DFT results

cyclo[C(CHCH2)CHCHCHCHCH] adsorbed on Ru(10-15) was studied in rev-vdW-DF2, where its adsorption zero-point energy difference, adsorbed minus free state equals -0.05 eV, its net Bader charge of the adsorbate equals -0.52 e, its Δφ on adsorption at 1.35 nm² per adsorbate equals -0.58 eV and its highest harmonic wavenumber of the adsorbate equals 3094 cm⁻¹. Within rev-vdW-DF2, the Al(CH3)Cl2 adsorbate on Mo(321) (remark: some starts fell apart, so it may be short-lived) is found to have an adsorption zero-point energy difference, adsorbed minus free state of -0.01 eV, a net Bader charge of the adsorbate of -0.48 e, a Δφ on adsorption at 1.11 nm² per adsorbate of -0.04 eV and a highest harmonic wavenumber of the adsorbate of 3012 cm⁻¹. Within rev-vdW-DF2, H2 on (131)-oriented C54 TiSi2 with a mixed Si/Ti terminating layer (crystal axes chosen so that a < b < c) is found to have an adsorption zero-point energy difference, adsorbed minus free state of 0.1 eV, a net Bader charge of the adsorbate of -0.05 e, a Δφ on adsorption at 1.11 nm² per adsorbate of -0.10 eV and a highest harmonic wavenumber of the adsorbate of 3731 cm⁻¹. Within rev-vdW-DF2, the HCN adsorbate on Rh(211) is found to have an adsorption zero-point energy difference, adsorbed minus free state of 0.05 eV, a net Bader charge of the adsorbate of -0.65 e, a Δφ on adsorption at 1.07 nm² per adsorbate of -0.18 eV and a highest harmonic wavenumber of the adsorbate of 2933 cm⁻¹. Within rev-vdW-DF2, the CH3CN adsorbate on Cu(111) is found to have an adsorption zero-point energy difference, adsorbed minus free state of 0.03 eV, a net Bader charge of the adsorbate of -0.01 e, a Δφ on adsorption at 0.9 nm² per adsorbate of -1.60 eV and a highest harmonic wavenumber of the adsorbate of 3030 cm⁻¹. AlH2(CH2CHCH2) on Al/Ni-terminated NiAl(110) was studied in rev-vdW-DF2, where its adsorption zero-point energy difference, adsorbed minus free state equals 0.05 eV, its net Bader charge of the adsorbate equals 0.02 e, its Δφ on adsorption at 0.94 nm² per adsorbate equals -0.44 eV and its highest harmonic wavenumber of the adsorbate equals 3128 cm⁻¹.